compound	symmetry	case	method	remark	result
CH<sub>3</sub>CH<sub>2</sub>OH* + Br* → CH<sub>3</sub>CH<sub>2</sub>O* + HBr* step on the (110) surface of Mo	-	-	rev-vdW-DF2	this method missed its lab check	activation barrier from the separately adsorbed reactants 1.29 eV
protonolysis reaction WCl<sub>6</sub>(g) + HI(g) → WCl<sub>5</sub>I(g) + HCl(g)	-	-	ωB97M-V//ωB97X-D3(BJ)	this method missed its lab check on transition metals' reaction enthalpies	reaction enthalpy at 298 K 15.8 kJ/mol; Gibbs energy of reaction at 100 °C and 1 bar 10.9 kJ/mol; Gibbs energy of reaction at 200 °C and 1 bar 9.9 kJ/mol; Gibbs energy of reaction at 300 °C and 1 bar 8.9 kJ/mol; Gibbs energy of reaction at 400 °C and 1 bar 8.0 kJ/mol
beta-Ga2O3	C2/m	vacancy of O next to a vacancy of O, on the O site with 3 Ga neighbours at a mean 1.91 Å and the O site with 3 Ga neighbours at a mean 1.87 Å, net spin 0 μB at charge +2 and 1 μB at charge +1	r2SCAN meta-GGA	one charge is never the lowest (negative U); the host also self-traps holes; from an extrapolated curve; such barriers missed their lab check, and real ones can be far lower	Marcus capture barrier (hole capture at charge +1) 0.35 eV
NH<sub>3</sub>* + F* → NH<sub>2</sub>* + HF* step on the (111) surface of Rh	-	-	harmonic transition-state theory on RPBE//rev-vdW-DF2	-	log10 of the backward rate constant in s⁻¹ (300 °C, per site at unit coverages) 7.3
amorphous InGaZnO<sub>4</sub> quenched at 3 K/ps	-	Ga atom (bonded to 4 O; 3.54 Å from the defect) at an O vacancy holding one H (charge +1; as H on metal; the missing O was bonded to 1 In, 1 Ga and 2 Zn; nearest metals Ga at 1.9 Å, Zn at 2.1 Å, Zn at 2.5 Å, In at 2.6 Å and Ga at 3.5 Å)	r2SCAN meta-GGA	such values missed their lab check; a learned potential made the glass	quadrupole coupling C_Q of ⁷¹Ga 10.9 MHz; field-gradient asymmetry η 0.56
the gas-phase dissociation Rh(acac)(C2H4)2⁻ → Rh(acac)(C2H4)⁻ + C2H4	-	acac: acetylacetonato	ωB97M-V//ωB97X-D3(BJ)	not checked against measurements	dissociation energy at 0 K 0.93 eV
amorphous Si3N4 with 4.3 NH2 and 4.3 NH per nm²	-	O atom (in C9H10O2Ru; bonded to C, and to Si of the surface) of reacted RuCpEt(CO)2 (inserted into a surface Si-N bond), coverage 0.86 per nm²	PBEsol ΔSCF on r2SCAN+rVV10 geometries	not checked against measurements; one small patch, and a learned potential made the glass; the surface is metastable, as it has a lower form; other products may be lower	core-level O 1s binding-energy shift (relative to O bonded to C in gaseous RuCpEt(CO)2) -2.76 eV
diamond-cubic Ge	Fd-3m	vacancy of Ge, net spin 1 μB at charge -3 and 0 μB at charge -4	DD-r2SCAN	one charge would lose its carrier to a band	mass-weighted displacement ΔQ between the charge states (-3/-4) 2.06 amu^½ Å; largest displacement of an atom between the charge states (-3/-4) 0.08 Å